Compound  Space group  Case  Method  Remark  Result
CsRbZn2P2  P-3m1  Ba substituting for Cs, 1 in 4  HSE06 hybrid DFT  -  calculated largest energy gap near the Fermi level 0.900 eV; calculated energy gap between occupied and unoccupied states 0.000 eV
modified spinel dimagnesium silicate  -  Si-site Sb, substitution level 1/4  HSE06 hybrid DFT  -  a 5.741 Å; unit-cell parameter b 11.87 Å; length of lattice vector c 8.340 Å; average bond length at the dopant site (4 nearest neighbors) 1.976 Å; relative variation of the volume per atom 5.656 %
Pt4Ni3Ga  I4/mmm  -  PET-OMat-S (machine-learned potential)  -  compression modulus 207 GPa
Mg2TiPd9  P4/mmm  Ti-site W, substitution level 1/4  rev-vdW-DF2  -  N(E) within ~0.4 eV of EF 0.801 states/eV per atom
ScRhAu2  P4/mmm  neutral vacant Rh site, supercell of 32 atoms  r2SCAN meta-GGA  -  N(E) within ~0.4 eV of EF 0.334 states/eV per atom
Sc4AuGa3  Pmm2  neutral Sc vacancy (next to 1 Au and 6 Ga), 32-atom cell  r2SCAN meta-GGA  -  mean outward NN displacement Δr around the defect -0.081 Å; maximum host-atom displacement Δr_max 0.181 Å
Cu2HgSiS4  Pmn21  Si-site vanadium, substitution level 1/4  DFT (PBEsol)  -  energy of substitution 0.05 eV
W2Mo3AlN6  P3m1  neutral W-on-Al antisite, 48-atom cell  HSE06 hybrid DFT  -  N(E) within ~0.4 eV of EF 0.420 states/eV per atom
Pb3S2I2  -  (110) thin film, thickness ≈ 12 Å, indices referred to the ordered cell  HSEsol  -  calculated band gap 2.26 eV
Ti2SiAsTe2  P-4m2  -  DFT-LDA  without LO-TO splitting  highest Γ-point phonon frequency 353 1/cm
Mg3Rh2PdIn3  P-62m  neutral antisite Mg on the In sublattice, supercell of 27 atoms  r2SCAN meta-GGA  -  mean outward NN displacement Δr around the defect -0.004 Å; maximum host-atom displacement Δr_max 0.033 Å
diindium sulfide  P31m  (10-10) facet, 5.7 Å slab  DFT (PBEsol)  -  conduction band minimum below the vacuum level 3.74 eV